Calculations on rhombohedral WLi3O3F3 (space group R3) with Hartree-Fock yield a K_0 of 64 GPa.
Calculations on rhombohedral SnNa2TeO6 (space group R3) with PBEsol yield a K_0 of 74 GPa.
Calculations on tetragonal In2Cu4La (space group I4/mmm) with PBEsol (remark: doubtful: the cell is unstable against strain in DFT) yield a K_0 of 97 GPa.
With PBEsol, we obtain for tetragonal NaBVO4 (space group I-4) a K_0 of 70 GPa.
With PBEsol+D3, we obtain for orthorhombic I4Br3F (space group Imm2) (remark: doubtful: it relaxed to a cell whose proportions differ from the given one's by over 8%) a K_0 of 23 GPa.
Calculations on Ge3Si4C7 (space group R3m) with PBEsol yield a K_0 of 206 GPa.
Calculations on cubic CuAuSi (space group F-43m) with PBEsol yield a K_0 of 138 GPa.
With MACE-MPA-0 (machine-learned potential), we obtain for rhombohedral SnBaK2I6 (space group R3) a K_0 of 14 GPa.